DFT results

r2SCAN meta-GGA gives Zr substituting for Hf (next to 10 Hf and 2 Si) in Hf8Si in I4/mmm (1 in 24) a density of states within about 0.4 eV of the Fermi level of 0.938 states/eV per atom.

BEEF-vdW gives Hf substituting for Ti in TiBiAl2O6 in R3 (1 in 4) a density of states within about 0.4 eV of the Fermi level of 0.231 states/eV per atom, a spin polarisation near the Fermi level of 95.13 %, a net spin moment of the cell of 3.999 μB and a largest spin moment on one atom of 1.110 μB.

DFT (PBEsol) predicts that neutral Sb on the Bi site (site 1 of 2) in GeBiSbTe4 in P2 (28 atoms/cell) has a density of states within about 0.4 eV of the Fermi level of 0.316 states/eV per atom.

rev-vdW-DF2 gives Ag on the In site in InTa3 in Pm-3n (substituted fraction x = 1/8) a density of states within about 0.4 eV of the Fermi level of 1.209 states/eV per atom.

WC gives Ir on the Al site in AlB2 in P6/mmm (substituted fraction x = 1/24) a density of states within about 0.4 eV of the Fermi level of 0.139 states/eV per atom.

DFT (PBEsol) predicts that Zn3CdGe2Pb2As8 in C2 has a density of states within about 0.4 eV of the Fermi level of 0.151 states/eV per atom and an energy of mixing from Zn2GePbAs4 and Cd2GePbAs4 in the I-42m structure of 3.200 meV/atom.

r2SCAN meta-GGA predicts that ZrCrNi4 in F-43m (remark: not the ground state) has a density of states within about 0.4 eV of the Fermi level of 0.842 states/eV per atom, a spin polarisation near the Fermi level of -9.27 % and a largest spin moment on one atom of 3.639 μB.

r2SCAN meta-GGA gives TiTa2HfSi2 in Pmc21 a density of states within about 0.4 eV of the Fermi level of 0.525 states/eV per atom, a shear modulus (Hill average) of 132.0 GPa, a Young's modulus (Hill average) of 319.9 GPa, an energy of mixing from TaTiSi and HfTaSi in the P4/mbm structure of 3.391 meV/atom, a Poisson's ratio (Hill average) of 0.212 and a longitudinal speed of sound in a polycrystal of 5.761 km/s.

HSE06 hybrid DFT predicts that a neutral Hf vacancy defect (3-fold site) in GaHf4N2 in P21/m (28 atoms/cell) has a density of states within about 0.4 eV of the Fermi level of 0.252 states/eV per atom.

HSEsol predicts that Ni on the Zn site in Ga3Zn3Hf in R-3m (doped with 16.7% nickel) has a density of states within about 0.4 eV of the Fermi level of 0.357 states/eV per atom.

r2SCAN meta-GGA predicts that Ti on the Cr site in CrHf2Si2 in P4/mbm (substituted fraction x = 1/6) has a density of states within about 0.4 eV of the Fermi level of 0.455 states/eV per atom.

OFR2 gives Pt substituting for Ir in MoIr3 in P63/mmc (1 in 18) a density of states within about 0.4 eV of the Fermi level of 0.681 states/eV per atom.